At the r2SCAN meta-GGA level, Mo on the Ti site (13-fold site) in monoclinic ZrTi$_4$Ir (#12) (1/24 substitution) shows a substitution energy of -0.01 eV.

At the DFT (PBEsol) level, the tetragonal BaNiGa$_3$(100) surface (#107) (slab thickness = 6.6 Å) shows a work function of 3.34 eV.

At the PBEsol+DMFT level, the rhombohedral CoNi$_3$Cu$_3$(11-20) surface (#160) (slab thickness = 3.7 Å) shows a largest lasting moment of a d shell in the paramagnet of 1.537 μB, a largest instantaneous moment of a d shell of 1.847 μB and a mass enhancement of the quasiparticles of 3.862.

At the r2SCAN+rVV10 level, a neutral Zn vacancy (site 4 of 5) in trigonal Hg$_3$Zn$_5$S$_6$Se$_2$ (#156) (pure-element reservoirs, 48-atom supercell) shows a defect formation energy of 3.28 eV.

According to DFT (PBEsol), Pd on the Co site (next to 6 Co, 1 Mg and 7 Ti) in rhombohedral MgTi$_3$Co$_4$ (#166) (1/16 substitution) has a substitution energy of 0.00 eV.

According to r2SCAN meta-GGA, the monoclinic SrMg$_3$SnN$_4$(010) surface (#8) (slab thickness = 6.9 Å) has a surface energy of 1.58 J/m².

At the r2SCAN+SOC level, the (10-10) surface of La2Zn3Al6 (P-62m) (6.7 Å film) shows a computed band gap of 0.00 eV.

At the DFT (PBEsol) level, Eu3Pt2 (R-3) shows a lattice constant a of 8.813 Å and a lattice constant c of 17.06 Å.

According to PET-OMat-S (machine-learned potential), the (110) surface of Zr2TaFe (P4mm) (8.8 Å film) has a surface energy of 1.56 J/m².

At the HSE06 hybrid DFT level, the rhombohedral Ra$_2$AsI(11-20) surface (#166) (slab thickness = 7.4 Å) shows a computed band gap of 0.74 eV.

According to r2SCAN meta-GGA, As substituting for Ge (site 2 of 3) in Nb2W2Ge3Si5 (Pmm2) (1 in 6) has a density of states within about 0.4 eV of the Fermi level of 0.258 states/eV per atom.

At the BEEF-vdW level, orthorhombic La$_2$Au$_4$Ag$_3$ (#69) shows a density of states within about 0.2 eV of the Fermi level of 0.540 states/eV per atom.

According to DFT (PBEsol), the (110) surface of NiCuZnAl (P4mm) (8.2 Å film) has a surface energy of 1.57 J/m².

At the HSE06 hybrid DFT level, the orthorhombic ordered Mg$_{0.75}$Zn$_{0.25}$O(100) surface (#44) (slab thickness = 3.5 Å) shows a mean distance to the nearest neighbour of 1.933 Å, a distance between the film's outermost nuclei of 1.919 Å and a shortest distance between two atoms of 1.921 Å.

At the DFT-LDA level, Rh substituting for Pd in L12 FePd3 (Pm-3m) (1 in 24) (remark: doubtful) shows a net spin moment of the cell of 33.05 μB.

At the r2SCAN+SOC level, the (010) surface of Cs2Al2P2S (C2/m) (5.9 Å film) shows a computed band gap of 1.77 eV.